Relaxed structures from a DFT study of interstitial H in amorphous In-Y oxide (In:Y = 5:1)

They can include metastable forms and reference structures, such as a clean host or a free molecule. Learned potentials proposed many of the starting structures, and made any amorphous part.

A periodic cell (HIn50O90Y10, charge -1), relaxed in r2SCAN:
151
Lattice="12.6513 0 0 0 12.6513 0 0 0 12.6513" pbc="T T T"
O 11.573 10.367 0.04
In 11 5.779 0.125
In 7.225 10.262 0.063
O 1.224 12.058 0.128
O 8.107 12.118 0.11
O 10.038 3.821 0.211
O 3.056 9.639 0.203
O 3.593 4.45 0.348
O 6.552 8.041 0.301
O 9.014 9.175 0.28
In 10.261 12.093 0.272
O 6.054 3.092 0.776
In 2.096 5.901 0.937
O 5.411 10.658 0.936
In 7.073 1.137 0.974
In 4.563 8.4 0.986
Y 0.994 9.827 1.037
O 0.05 5.181 1.241
In 8.337 7.25 1.203
O 11.529 1.004 1.273
In 12.024 3.125 1.442
O 7.546 5.317 1.363
O 1.161 7.699 1.408
O 3.238 0.944 1.492
O 10.638 7.208 1.653
In 10.462 9.377 1.751
O 3.915 6.615 1.878
In 1.101 0.401 2.063
Y 5.303 4.73 2.217
O 9.951 11.346 2.204
In 8.71 3.92 2.423
O 8.577 1.686 2.487
O 1.927 11.149 2.547
O 6.106 0.377 2.778
In 12.521 6.94 2.841
O 10.693 3.736 2.897
O 12.149 9.322 2.949
O 0.803 2.504 2.957
In 5.633 10.952 2.985
In 10.375 0.595 3.093
O 3.868 3.341 3.072
O 8.393 8.186 3.088
O 4.924 8.889 3.062
In 4.14 1.226 3.362
O 1.734 5.874 3.45
O 6.905 3.645 3.575
O 12.395 12.596 3.707
In 2.099 3.936 3.866
O 5.588 6.053 4.079
In 6.487 8.025 4.156
O 8.996 5.329 4.255
Y 3.411 7.23 4.282
O 4.284 11.498 4.433
Y 7.241 1.648 4.456
In 11.643 10.692 4.478
O 11.538 6.584 4.58
In 2.212 11.083 4.588
O 2.377 0.699 4.66
O 6.798 10.194 4.689
O 10.64 1.788 4.835
In 9.607 7.382 4.755
O 9.927 11.946 4.829
O 2.169 8.926 4.931
In 10.307 3.852 4.96
Y 0.317 1.719 5.06
O 5.22 1.801 5.088
In 7.116 5.002 5.248
O 10.25 9.343 5.437
O 7.644 7.168 5.617
In 8.543 10.683 5.723
O 2.06 3.167 5.826
O 8.401 3.152 5.913
O 12.134 3.839 5.937
O 4.924 8.186 5.876
In 4.941 10.227 5.948
O 0.506 11.001 5.938
O 7.845 0.168 6.194
In 3.481 1.587 6.308
O 3.042 6.167 6.282
In 10.057 0.691 6.516
Y 11.827 6.008 6.673
H 4.714 0.274 6.81
In 1.496 9.162 6.966
O 3.094 10.529 6.96
O 12.262 1.253 7.11
O 9.922 7.102 7.102
O 12.615 7.862 7.391
In 2.468 4.564 7.533
O 7.036 5.108 7.486
O 8.387 9.534 7.527
In 6.394 0.541 7.638
In 7.792 7.298 7.638
O 10.588 11.603 7.615
O 4.062 3.059 7.729
In 4.187 7.312 7.694
O 5.69 11.054 7.698
Y 10.783 9.205 7.8
In 0.356 12.127 7.891
O 2.363 0.48 8.007
In 8.611 3.43 8.022
O 10.481 4.542 7.965
In 12.158 3.127 8.118
O 0.573 5.321 8.288
O 9.714 1.627 8.383
O 0.22 10.122 8.544
In 3.741 11.612 8.599
O 6.861 2.39 8.706
O 5.949 8.103 8.662
In 5.604 4.129 8.795
O 2.555 8.172 8.772
O 4.008 5.548 8.885
In 7.022 10.176 8.928
O 1.615 3.181 9.133
O 4.954 0.575 9.298
O 7.622 12.244 9.362
In 9.761 12.339 9.42
In 3.273 1.937 9.458
In 10.03 5.847 9.626
Y 0.532 7.186 9.632
O 8.33 7.181 9.635
O 11.018 7.82 9.69
O 10.204 10.317 10.028
O 0.092 12.345 9.988
O 8.871 4.128 10.108
O 11.862 2.722 10.16
O 3.72 10.827 10.47
In 6.566 1.079 10.556
O 4.564 3.256 10.595
In 12.288 10.412 10.625
In 6.373 7.49 10.732
In 0.692 4.122 10.832
O 6.146 5.405 10.769
O 11.804 5.597 10.849
In 2.948 8.942 10.778
O 7.328 9.459 10.79
In 9.434 8.558 10.938
In 10.005 2.57 11.085
In 3.954 5.357 11.061
O 10.433 0.529 11.202
O 1.875 5.838 11.25
O 0.891 8.852 11.183
O 2.775 1.15 11.334
O 4.327 7.502 11.427
In 0.619 0.977 11.463
O 7.948 2.124 11.718
Y 7.584 4.327 11.996
O 9.183 6.526 11.962
O 5.421 0.64 12.265
O 0.691 2.788 12.468
Y 3.584 11.882 12.507
In 4.08 2.403 12.645

A periodic cell (HIn50O90Y10, charge -1), relaxed in HSE06:
151
Lattice="12.6513 0 0 0 12.6513 0 0 0 12.6513" pbc="T T T"
O 11.607 10.399 0.024
In 11.014 5.775 0.131
In 7.24 10.256 0.06
O 8.116 12.109 0.149
O 10.079 3.818 0.185
O 3.074 9.639 0.211
O 1.266 12.071 0.177
O 3.588 4.443 0.331
O 6.56 8.042 0.295
O 9.028 9.168 0.264
In 10.269 12.116 0.268
O 6.051 3.085 0.795
In 2.092 5.909 0.912
In 7.07 1.126 0.987
In 4.577 8.393 0.991
O 5.442 10.66 0.952
Y 1.025 9.836 1.053
O 0.06 5.166 1.245
In 8.348 7.251 1.193
O 11.491 1.011 1.281
In 12.004 3.114 1.443
O 7.571 5.306 1.356
O 1.148 7.697 1.395
O 3.253 0.951 1.494
O 10.659 7.224 1.633
In 10.518 9.39 1.687
O 3.906 6.609 1.855
In 1.13 0.395 2.103
Y 5.293 4.734 2.223
O 9.985 11.337 2.188
O 8.555 1.685 2.514
In 8.683 3.921 2.457
O 1.926 11.139 2.576
O 6.086 0.372 2.789
In 12.528 6.946 2.841
O 10.663 3.724 2.891
O 12.156 9.341 2.936
O 0.796 2.504 2.956
In 5.615 10.946 3.004
In 10.366 0.586 3.094
O 3.848 3.368 3.065
O 8.36 8.124 3.093
O 4.929 8.879 3.057
In 4.138 1.265 3.352
O 1.729 5.885 3.481
O 6.89 3.656 3.594
O 12.394 12.604 3.701
In 2.081 3.943 3.86
O 5.581 6.051 4.08
In 6.476 8.015 4.16
O 9.001 5.317 4.288
Y 3.408 7.224 4.316
Y 7.215 1.652 4.465
In 11.641 10.697 4.468
O 4.278 11.456 4.464
O 2.387 0.704 4.649
O 11.533 6.617 4.571
In 2.217 11.068 4.605
O 6.792 10.183 4.692
O 10.655 1.771 4.836
In 9.594 7.386 4.755
O 9.922 11.944 4.824
In 10.294 3.824 4.959
O 2.178 8.919 4.966
Y 0.316 1.711 5.06
O 5.194 1.811 5.075
In 7.115 5.011 5.253
O 10.242 9.358 5.42
O 7.628 7.162 5.625
In 8.538 10.679 5.705
O 2.049 3.17 5.814
O 8.402 3.133 5.91
O 12.101 3.853 5.941
O 4.916 8.183 5.89
O 0.508 11.013 5.924
In 4.935 10.213 5.976
O 7.828 0.16 6.184
In 3.477 1.591 6.303
O 3.063 6.156 6.3
In 10.048 0.684 6.506
Y 11.806 6.029 6.662
H 4.734 0.287 6.812
In 1.489 9.175 6.982
O 3.096 10.521 6.998
O 12.272 1.271 7.114
O 9.919 7.138 7.059
O 12.615 7.866 7.404
In 2.467 4.563 7.53
O 7.035 5.089 7.479
O 8.387 9.546 7.521
In 7.809 7.294 7.636
O 10.586 11.62 7.622
In 6.404 0.525 7.652
O 4.049 3.061 7.722
In 4.186 7.309 7.708
O 5.683 11.045 7.717
Y 10.779 9.208 7.787
In 0.354 12.153 7.901
O 2.373 0.487 8.01
In 8.609 3.426 8.017
O 10.452 4.577 7.965
In 12.153 3.165 8.092
O 0.564 5.311 8.254
O 9.679 1.611 8.351
O 0.202 10.153 8.521
In 3.742 11.624 8.612
O 6.856 2.387 8.698
O 5.964 8.087 8.659
In 5.6 4.118 8.779
O 2.556 8.163 8.778
O 4.025 5.541 8.887
In 7.026 10.165 8.923
O 1.629 3.197 9.148
O 4.953 0.582 9.302
O 7.609 12.238 9.372
In 9.738 12.336 9.408
In 3.278 1.949 9.455
Y 0.528 7.172 9.622
O 8.336 7.167 9.63
In 10.031 5.827 9.661
O 11.011 7.808 9.674
O 10.206 10.311 10.023
O 0.131 12.339 10.018
O 11.823 2.777 10.105
O 8.866 4.115 10.113
O 3.692 10.836 10.477
In 6.564 1.097 10.553
O 4.581 3.256 10.584
In 12.283 10.405 10.602
In 6.371 7.485 10.728
In 0.674 4.109 10.826
O 6.149 5.411 10.799
In 2.949 8.946 10.779
O 7.326 9.454 10.785
O 11.817 5.612 10.857
In 9.431 8.548 10.918
In 10.014 2.569 11.084
In 3.961 5.355 11.055
O 0.896 8.854 11.143
O 10.397 0.526 11.179
O 1.878 5.811 11.246
O 2.807 1.163 11.34
O 4.327 7.508 11.411
In 0.684 0.944 11.491
O 7.94 2.123 11.724
Y 7.587 4.316 11.997
O 9.208 6.53 11.961
O 5.436 0.643 12.264
O 0.632 2.764 12.438
Y 3.615 11.884 12.512
In 4.104 2.41 12.64

A periodic cell (HIn50O90Y10, charge -1), relaxed in r2SCAN:
151
Lattice="12.6513 0 0 0 12.6513 0 0 0 12.6513" pbc="T T T"
In 7.22 10.272 0.013
O 11.579 10.369 0.025
O 10.091 3.762 0.134
In 10.989 5.74 0.127
O 9.013 9.162 0.24
O 3.06 9.647 0.161
O 1.262 12.109 0.163
O 8.131 12.098 0.228
O 6.555 8.068 0.284
In 10.275 12.097 0.295
O 3.599 4.383 0.44
O 6.07 3.069 0.772
In 7.076 1.141 0.95
In 2.066 5.916 0.912
O 5.416 10.69 0.909
In 4.558 8.404 0.961
Y 0.995 9.826 1.012
O 11.498 1.02 1.234
O 0.051 5.164 1.239
In 8.324 7.234 1.173
In 11.974 3.109 1.405
O 7.53 5.293 1.405
O 1.12 7.704 1.386
O 3.345 0.964 1.556
O 10.62 7.188 1.625
In 10.474 9.343 1.715
O 3.896 6.608 1.807
In 1.236 0.395 2.135
Y 5.299 4.691 2.188
O 10.041 11.302 2.241
O 8.622 1.67 2.491
In 8.65 3.926 2.544
O 2.017 11.076 2.484
O 6.113 0.406 2.841
O 10.668 3.888 2.848
In 12.486 6.943 2.836
O 0.776 2.513 2.934
In 5.648 10.959 2.946
O 4.892 8.92 3.031
O 12.144 9.278 2.952
In 10.46 0.596 3.073
O 8.407 8.132 3.076
O 1.74 5.904 3.413
O 4.008 3.266 3.459
In 4.134 1.034 3.598
O 6.865 3.52 3.626
O 12.446 12.526 3.665
In 2.035 3.95 3.763
O 5.582 6.146 3.894
In 6.498 8.065 4.093
Y 3.416 7.258 4.238
Y 7.395 1.537 4.442
In 11.566 10.702 4.428
O 4.265 11.516 4.381
O 2.277 0.602 4.464
O 8.892 5.208 4.465
In 2.145 11.061 4.537
O 11.474 6.508 4.561
O 6.795 10.211 4.646
O 10.887 1.8 4.736
In 9.549 7.331 4.79
O 9.883 12.045 4.822
In 10.416 3.826 4.94
O 2.165 8.935 4.924
Y 0.463 1.695 5.097
In 6.891 5.05 5.305
O 10.19 9.366 5.408
O 5.392 1.463 5.517
O 7.553 7.181 5.622
O 2.288 3.302 5.737
In 4.562 3.454 5.683
In 8.527 10.733 5.737
O 4.9 8.197 5.842
In 4.904 10.226 5.88
O 0.436 10.974 5.932
O 8.74 2.751 5.992
O 12.23 3.856 5.985
O 7.849 0.1 6.256
O 3.078 6.177 6.275
In 10.008 0.856 6.486
Y 11.812 6.01 6.687
In 1.458 9.192 6.944
O 3.063 10.571 6.92
H 2.519 0.635 7.095
O 12.253 1.277 7.107
O 9.899 7.138 7.055
In 6.24 0.726 7.412
O 12.592 7.872 7.354
O 8.335 9.571 7.54
O 5.623 11.238 7.539
In 2.429 4.625 7.572
O 7.235 5.135 7.644
In 7.799 7.335 7.641
O 10.538 11.671 7.58
In 4.168 7.353 7.686
O 4.123 3.2 7.765
Y 10.739 9.204 7.771
In 0.103 12.071 7.871
O 2.239 0.41 7.998
In 8.643 3.436 8.03
O 10.512 4.568 7.999
In 12.151 3.126 8.143
O 0.58 5.383 8.322
O 9.751 1.649 8.515
O 0.134 10.083 8.544
O 5.915 8.189 8.641
In 3.705 11.564 8.6
O 6.84 2.418 8.659
O 2.535 8.238 8.746
In 5.673 4.249 8.85
O 4.022 5.635 8.942
In 6.895 10.262 8.86
O 4.867 0.635 9.054
O 1.612 3.206 9.104
In 3.291 2.016 9.377
O 7.53 12.246 9.382
In 9.635 12.317 9.398
Y 0.498 7.232 9.623
O 8.305 7.205 9.648
In 10.003 5.838 9.68
O 10.978 7.808 9.661
O 10.195 10.321 9.98
O 0.241 12.311 9.98
O 8.882 4.108 10.121
O 11.911 2.697 10.186
In 6.501 1.139 10.441
O 3.827 10.809 10.458
O 4.589 3.259 10.602
In 12.261 10.438 10.626
In 6.363 7.522 10.712
O 7.292 9.51 10.73
O 6.169 5.419 10.829
In 2.953 8.947 10.763
In 0.693 4.132 10.855
O 11.826 5.626 10.856
In 9.398 8.588 10.893
In 10.003 2.485 11.008
In 3.982 5.352 11.12
O 10.453 0.441 11.165
O 2.814 1.137 11.248
O 0.894 8.881 11.167
O 1.908 5.82 11.288
O 4.33 7.511 11.424
In 0.651 0.986 11.464
O 7.934 2.086 11.671
Y 7.651 4.3 12.018
O 9.161 6.465 11.956
O 5.439 0.626 12.181
O 0.745 2.79 12.482
Y 3.593 11.886 12.522
In 4.093 2.361 12.624

A periodic cell (HIn50O90Y10, charge -1), relaxed in HSE06:
151
Lattice="12.6513 0 0 0 12.6513 0 0 0 12.6513" pbc="T T T"
In 7.226 10.267 0.009
O 11.609 10.407 0.011
O 10.097 3.791 0.133
In 11.001 5.75 0.128
O 9.023 9.164 0.22
O 3.074 9.645 0.165
O 1.313 12.125 0.235
O 8.116 12.095 0.23
O 6.558 8.078 0.277
In 10.255 12.119 0.276
O 3.601 4.371 0.437
O 6.071 3.061 0.787
In 2.059 5.917 0.906
O 5.439 10.698 0.925
In 7.075 1.137 0.959
In 4.565 8.395 0.962
Y 1.023 9.834 1.031
O 11.379 1.06 1.213
O 0.048 5.155 1.24
In 8.331 7.241 1.161
In 11.961 3.101 1.418
O 7.544 5.294 1.391
O 1.106 7.702 1.377
O 3.393 0.954 1.565
O 10.635 7.215 1.606
In 10.52 9.368 1.655
O 3.888 6.604 1.778
In 1.328 0.372 2.21
Y 5.294 4.688 2.193
O 10.031 11.297 2.206
O 8.593 1.671 2.512
O 2.03 11.027 2.529
In 8.634 3.935 2.552
In 12.486 6.954 2.832
O 6.107 0.393 2.86
O 0.781 2.522 2.931
O 10.642 3.865 2.856
O 12.147 9.302 2.934
O 4.895 8.914 3.027
In 5.629 10.95 2.963
In 10.439 0.583 3.061
O 8.371 8.075 3.081
O 1.746 5.899 3.419
O 4.004 3.269 3.469
In 4.157 1.047 3.612
O 6.857 3.535 3.613
O 12.434 12.536 3.627
In 2.038 3.949 3.771
O 5.559 6.147 3.888
In 6.484 8.05 4.096
Y 3.413 7.245 4.269
O 2.27 0.595 4.393
Y 7.374 1.56 4.444
In 11.582 10.705 4.422
O 4.271 11.505 4.417
O 8.887 5.199 4.484
O 11.472 6.547 4.551
O 6.789 10.193 4.646
In 2.171 11.029 4.569
O 10.88 1.776 4.738
In 9.534 7.328 4.783
O 9.893 12.025 4.811
In 10.387 3.797 4.941
O 2.169 8.916 4.97
Y 0.445 1.682 5.072
In 6.873 5.05 5.302
O 10.193 9.373 5.392
O 5.385 1.468 5.531
O 7.536 7.167 5.628
O 2.283 3.301 5.735
In 4.566 3.463 5.699
In 8.529 10.72 5.704
O 4.889 8.199 5.853
In 4.916 10.217 5.905
O 0.452 10.994 5.917
O 8.723 2.744 5.981
O 12.186 3.864 5.979
O 7.84 0.086 6.227
O 3.1 6.158 6.29
In 9.993 0.839 6.464
Y 11.795 6.025 6.672
O 3.075 10.572 6.944
O 9.897 7.162 7.024
In 1.454 9.205 6.97
O 12.301 1.292 7.101
H 2.493 0.661 7.165
In 6.259 0.719 7.413
O 12.59 7.876 7.37
O 8.344 9.576 7.519
In 2.43 4.619 7.58
In 7.81 7.315 7.638
O 5.635 11.229 7.557
O 10.556 11.688 7.582
O 7.241 5.125 7.67
In 4.169 7.345 7.696
O 4.115 3.207 7.776
Y 10.737 9.203 7.758
In 0.097 12.1 7.896
In 8.646 3.433 8.027
O 10.489 4.6 7.993
O 2.241 0.399 8.059
In 12.134 3.149 8.116
O 0.574 5.373 8.287
O 9.743 1.639 8.445
O 0.128 10.116 8.525
O 5.93 8.177 8.63
In 3.727 11.573 8.609
O 6.843 2.412 8.657
O 2.538 8.231 8.746
In 5.675 4.247 8.848
In 6.929 10.255 8.849
O 4.035 5.633 8.95
O 4.879 0.644 9.046
O 1.625 3.215 9.124
In 3.305 2.03 9.394
O 7.54 12.244 9.373
In 9.64 12.33 9.377
Y 0.49 7.212 9.61
O 8.31 7.202 9.643
In 10.005 5.826 9.7
O 10.974 7.802 9.65
O 10.19 10.317 9.971
O 0.209 12.311 10.027
O 11.862 2.758 10.134
O 8.887 4.099 10.129
In 6.526 1.137 10.437
O 3.786 10.818 10.462
O 4.601 3.267 10.604
In 12.249 10.415 10.608
In 6.356 7.521 10.699
O 7.28 9.509 10.724
In 0.673 4.115 10.848
O 6.168 5.428 10.844
In 2.949 8.949 10.763
O 11.835 5.639 10.86
In 9.393 8.583 10.875
In 10.015 2.505 11.047
O 10.386 0.459 11.143
In 3.984 5.351 11.122
O 0.895 8.873 11.128
O 2.841 1.146 11.267
O 1.91 5.783 11.297
O 4.329 7.517 11.406
In 0.712 0.945 11.508
O 7.927 2.099 11.679
Y 7.649 4.301 12.014
O 9.181 6.481 11.953
O 5.456 0.631 12.167
O 0.677 2.765 12.453
Y 3.634 11.884 12.525
In 4.126 2.363 12.629
